Computed values

compound; symmetry; theory; result; observed
Nb₆PtGe; Pm-3; r²SCAN; "electric field gradient Vzz at Nb -7.14 ×10²¹ V/m²; asymmetry parameter η of the Nb EFG tensor 0.85; magnitude of e²qQ/h at the Nb site 55.3 MHz; Nb NQR frequency ν_NQR (highest line) 8.65 MHz; electric field gradient Vzz at Pt 0.00 ×10²¹ V/m²; electric field gradient Vzz at Ge 0.00 ×10²¹ V/m²"; -
Cr₁₃Mn₃; Amm2; r²SCAN; "3d orbital population per Cr atom (occupied states) 5.0; EF-referenced center of mass of the occupied Cr 3d partial DOS -2.78 eV; 3d orbital population per Mn atom (occupied states) 5.6; EF-referenced center of mass of the occupied Mn 3d partial DOS -3.58 eV"; -
La2MgAu3Ga4; P-4m2; r²SCAN; mean atomic volume 21 Å³/atom; -
dinickel orthosilicate (Ni₂SiO₄); Fd-3m; r2SCAN+U shifted to the HSE06 gap; "RI (long-wavelength limit) 1.89; high-frequency relative permittivity 3.59; index of refraction at 589 nm 1.92; Abbe's number 44; direct absorption onset at α = 1 μm⁻¹ 5.32 eV; calculated excess of the optical onset over the energy gap 0.39 eV"; Ni2SiO4 (orthorhombic, Pnma): refractive index 2.019 (at 589 nm, greatest principal value)
Y2Ru2Zn3; C2/m; r²SCAN; "elastic constant C11 131 GPa; elastic constant C12 68.9 GPa; elastic constant C13 89.3 GPa; elastic constant C22 165 GPa; elastic constant C23 81.6 GPa; elastic constant C33 135 GPa"; -
Ba₂VSe₅; Cm; r2SCAN+rVV10; "unscreened Drude plasma frequency ħω_p 1.76 eV; lowest bare plasma energy over all polarisations 0.18 eV; lowest plasmon energy 10.15 eV; interband transition threshold 0.54 eV; solar absorptance at zero transmittance 69 %; light transmittance τv of a 10 nm layer 47 %"; -
2H-LiNbSe₂; P6₃/mmc; HSE; "calculated direct gap Eg^dir 1.66 eV; calculated SOC-corrected band gap 1.00 eV"; -
BaTi₆O₁₂; C2/m; r2SCAN+U; magnetic moment 0.1 Bohr magnetons per atom; -
WMoSe2S2; P3m1; r2SCAN+rVV10; conduction-band effective mass parallel to the ab plane 0.43 m_0; -
anorpiment (arsenious sulfide); -; r2SCAN+rVV10; "electron effective mass me* at 11° from c 0.51 m_0; me* at 34° from the (100) plane normal 1.3 m_0; electron effective mass m* along a direction tilted 38° from the reciprocal axis b* 2.4 m_0"; -
PuTiF₇; P2₁; r²SCAN; net magnetization 0.43 T; -
CaMg₄Si₃; P4/mmm; r²SCAN; average interband ε₂ between 800 and 2500 nm 2.9; -